DFT results

| Formula | Symmetry | Case | Method | Nearest-neighbour distance d_NN of Ag (neighbour: N), charge +1 [Å] |
|---|---|---|---|---|
| wurtzite InN | P6_3mc | Ag interstitial defect | r2SCAN | 2.29 |